Lu2Ir2Al (Immm) was studied in r2SCAN+rVV10, from the Fermi surface, where its mean intraband plasma frequency equals 3.93 eV.